Simulation summary

monoclinic TiGe3O8 (#14) by r²SCAN => magnetic moment per atom 0.00 μ_B/atom
rhombohedral Ga6Al10B (#160) by r²SCAN => magnetic moment per atom 0.00 μ_B/atom
Ba2(SO4)2·H2O (P31) by HSEsol => magnetic moment per atom 0.00 μ_B/atom
orthorhombic Be3ZnGa4As4Te4 (#17) by r2SCAN+rVV10 => magnetic moment per atom 0.00 μ_B/atom